First-principles data

## Nb3CoBi (P21/m)
PET-OMat-S (machine-learned potential) results
remark: without LO-TO splitting
highest-frequency Γ mode without LO–TO splitting: 334 cm-1

## MoP$_2$Ti (#194)
DFT-PBEsol results
remark: without LO-TO splitting
highest-frequency Γ mode without LO–TO splitting: 423 cm-1